At the DFT (PBE) level, tetragonal Fe₃Co₂Ni(110) (space group P4/mmm) (6.1 Å thick) shows a magnetic moment of 2.16 Bohr magnetons per atom.